First-principles data

tetragonal (P42/nmc) Hf0.5Zr0.5O2:Al with Al at a cation-site fraction of 6.25% and compensating V_O at an O-site fraction of 1.56%, polar-phase (111) in-plane lattice, ε∥ = +2%, this phase in its lowest-energy epitaxial orientation, single quasirandom Hf15Zr15Al2O63 supercell | r²SCAN (remark: not checked against measurements; the tetragonal cell is distorted, and is tetragonal only on average) | shortest axis of the pseudocubic unit cell: 5.084 Å | intermediate pseudo-cubic cell parameter: 5.093 Å | longest edge of the pseudocubic cell: 5.236 Å